Calculated properties

low-density non-crystalline InGaZnO4 (mass density 5.24 g/cm³), O atom (bonded to 1 In and 2 Zn; 3.09 Å from the defect) at an O vacancy holding one H (charge -1; as H on metal; the missing O was bonded to 2 Ga and 1 Zn; nearest metals Ga at 1.8 Å, Zn at 2.0 Å, Ga at 2.8 Å, Zn at 3.1 Å and Zn at 3.6 Å) by DFT-r2SCAN (remark: not checked against measurements; a learned potential made the glass; it may ionize in a larger cell; metals trap two of the electrons, and in HSE06 such forms are almost never as stable as charge +1; without the cell's charged background, about 0.2 eV higher per unit of positive charge; with the core hole its sign may differ) => initial-state O 1s binding-energy shift (relative to its element's mean in the defect-free film) -0.71 eV, initial-state O 1s binding-energy shift (relative to the same atom without the defect) -0.11 eV